DFT results

| formula | symmetry | functional | remark | magnetic moment per atom [μB per atom] |
|---|---|---|---|---|
| CaAl | No. 63 | r²SCAN+rVV10 | - | 0.00 |
| SmRh₃O₆ | No. 12 | DFT (r2SCAN) | 4f moments left out | 0.00 |
| tin(II) selenide | No. 166 | HSE06+D3 | - | 0.00 |
| ZnTiMoO₆ | No. 18 | r²SCANh | - | 0.00 |
| AgCu4CdSn2Te4Se4 | P-42m | DFT-PBEsol | - | 0.00 |
| Y3IrO6 | R-3 | DFT (r2SCAN) | - | 0.00 |
| Gd₂CuTiO₆ | No. 14 | r²SCAN+U | - | 0.00 |
| CaLaAgS₃ | No. 62 | DFT (r2SCAN) | - | 0.00 |